{"formula": "the aqueous cleavage of the Si-Si bond of Si(OH)2F-SiH3 (a cluster model of silicon) by F⁻", "case": "3 further explicit waters, etchant at 1 mol/L, an alternative to the lowest path found, associative path", "xc": "DLPNO-CCSD(T)/CBS//B3LYP-D4 plus ωB97M-V/SMD solvation", "remark": "this method missed its lab check", "overall free-energy barrier ΔG‡ (25 °C, largest climb from the reactants or any earlier minimum) [kJ mol⁻¹]": 57.5}
{"formula": "the aqueous oxidation of the Si-B bond of Si(OH)3-BH3⁻ (a cluster model of boron-doped silicon) by peracetic acid", "case": "3 further explicit waters, etchant at 1 mol/L, one-step oxidation", "xc": "LC-ωPBE-D3(BJ)/SMD//B3LYP-D4", "remark": "this method missed its lab check", "overall free-energy barrier ΔG‡ (25 °C, largest climb from the reactants or any earlier minimum) [kJ mol⁻¹]": 130.2, "log10 of the pseudo-first-order Eyring rate constant per bond in s⁻¹ at 25 °C and 1 mol/L etchant": -10.0}
{"formula": "aqueous cleavage of the Ge-Si bond of Ge(OSiH3)(SiH3)2-SiH3 (a cluster model of SiGe under its native oxide) by water", "case": "adduct-free direct route in pure H₂O, 3 explicit waters in addition to the reactants", "xc": "PBE0-D3(BJ)/SMD//B3LYP-D4", "remark": "this method missed its lab check; ωB97M-V's barriers for Ge and SiGe are far above those from measured etch rates", "overall free-energy barrier ΔG‡ (25 °C, largest climb from the reactants or any earlier minimum) [kJ mol⁻¹]": 160.6, "log10(k_Eyring/s⁻¹) per bond at 25 °C in pure water": -15.3}
{"formula": "the aqueous cleavage of the Si-N bond of Si(NHSiH3)3-NH2 (a cluster model of silicon nitride) by H2SO4", "case": "3 further explicit waters, etchant at 1 mol/L, its parts already together, an alternative to the lowest path found, associative path", "xc": "LC-ωPBE-D3(BJ)/SMD//B3LYP-D4", "remark": "this method missed its lab check; rough, as a constrained structure stands in for a saddle; ωB97M-V's Si-N barriers are far below those from measured etch rates", "overall free-energy barrier ΔG‡ (25 °C, largest climb from the reactants or any earlier minimum) [kJ mol⁻¹]": 49.3}
{"formula": "Si(NH₂)₂F-NHSiH₃ + H2O reaction in aqueous solution (Si–N cleavage, silicon nitride cluster model)", "case": "model with 3 extra explicit waters, reacting associatively in pure water", "xc": "LC-ωPBE-D3(BJ)/SMD//B3LYP-D4", "remark": "this method missed its lab check; ωB97M-V's Si-N barriers are far below those from measured etch rates", "overall free-energy barrier ΔG‡ (25 °C, largest climb from the reactants or any earlier minimum) [kJ mol⁻¹]": 58.6, "log10(k_Eyring/s⁻¹) per bond at 25 °C in pure water": 2.5}
{"formula": "oxidation of the Ge–H bond in the germanium cluster model GeH(GeH₃)(OH)-H by HO₂⁻ in water", "case": "3 extra explicit H2O, [etchant] = 1 M, one-step oxidation, not the lowest path found", "xc": "ωB97M-V/C-PCM//B3LYP-D4", "remark": "this method missed its lab check; probably too high, as this functional overestimates saddles with a long O-O bond; ωB97M-V's barriers for Ge and SiGe are far above those from measured etch rates", "overall free-energy barrier ΔG‡ (25 °C, largest climb from the reactants or any earlier minimum) [kJ mol⁻¹]": 139.4}
{"formula": "cleavage of the Si–C bond in Si(CH₃)₃-CH₃, a molecular model of low-k organosilicate glass, by the HF₂⁻ ion in water", "case": "3 extra explicit H2O, [etchant] = 1 M, direct route, no adduct", "xc": "r²SCAN-D4/SMD//B3LYP-D4", "remark": "this method missed its lab check; B3LYP-D4 and ωB97M-V disagree, so the saddle may be misplaced", "overall free-energy barrier ΔG‡ (25 °C, largest climb from the reactants or any earlier minimum) [kJ mol⁻¹]": 167.6, "log10 of the pseudo-first-order Eyring rate constant per bond in s⁻¹ at 25 °C and 1 mol/L etchant": -16.6}
{"formula": "aqueous cleavage of the Si-As bond of Si(OH)3-AsH2 (a cluster model of arsenic-doped silicon) by water", "case": "model with 3 extra explicit waters, reacting associatively in pure water", "xc": "r²SCAN-D4/SMD//B3LYP-D4", "remark": "this method missed its lab check", "overall free-energy barrier ΔG‡ (25 °C, largest climb from the reactants or any earlier minimum) [kJ mol⁻¹]": 68.5, "log10(k_Eyring/s⁻¹) per bond at 25 °C in pure water": 0.8}
{"formula": "Si–Si oxidation reaction between the HO₂⁻ anion and the Si(SiH₃)(OH)₂–SiH₃ molecular cluster model of silicon in water", "case": "3 additional explicit water molecules, 1 M etchant, stepwise oxidation", "xc": "PBE0-D3(BJ)/SMD//B3LYP-D4", "remark": "this method missed its lab check", "overall free-energy barrier ΔG‡ (25 °C, largest climb from the reactants or any earlier minimum) [kJ mol⁻¹]": 39.5, "log10 of the pseudo-first-order Eyring rate constant per bond in s⁻¹ at 25 °C and 1 mol/L etchant": 5.9}
{"formula": "rupture of the Ge–H bond of the Ge model cluster GeH(GeH₃)F–H by HF(aq)", "case": "1 M etchant, 3 more waters treated explicitly, associative channel", "xc": "ωB97M-V/SMD//B3LYP-D4", "remark": "this method missed its lab check; ωB97M-V's barriers for Ge and SiGe are far above those from measured etch rates", "overall free-energy barrier ΔG‡ (25 °C, largest climb from the reactants or any earlier minimum) [kJ mol⁻¹]": 126.5, "log10 of the pseudo-first-order Eyring rate constant per bond in s⁻¹ at 25 °C and 1 mol/L etchant": -9.4, "decimal logarithm of the second-order Eyring rate coefficient per bond in dm³ mol⁻¹ s⁻¹ at 25 °C and infinite dilution": -9.4}
{"formula": "the aqueous oxidation of the Si-Si bond of SiH2-SiH2 in the ring SiH2(SiH2)3 (a cluster model of amorphous silicon) by H2O2", "case": "3 further explicit waters, etchant at 1 mol/L, one-step oxidation", "xc": "ωB97M-V/C-PCM//B3LYP-D4", "remark": "this method missed its lab check", "overall free-energy barrier ΔG‡ (25 °C, largest climb from the reactants or any earlier minimum) [kJ mol⁻¹]": 125.0, "log10 of the pseudo-first-order Eyring rate constant per bond in s⁻¹ at 25 °C and 1 mol/L etchant": -9.1}
{"formula": "Si–C scission (cluster: Si(OH)₃-CH₃, model for: low-k SiCOH, etchant: aq. HF with H₃O⁺)", "case": "3 further explicit waters, etchant at 1 mol/L, its parts already together, an alternative to the lowest path found, dissociative path", "xc": "DLPNO-CCSD(T)/CBS//B3LYP-D4 plus ωB97M-V/SMD solvation", "remark": "this method missed its lab check", "overall free-energy barrier ΔG‡ (25 °C, largest climb from the reactants or any earlier minimum) [kJ mol⁻¹]": 172.3}